CaAlGe [P6_3/mmc] | PBEsol with the coupling to phonons | Sommerfeld coefficient 1.52 mJ/(mol K²)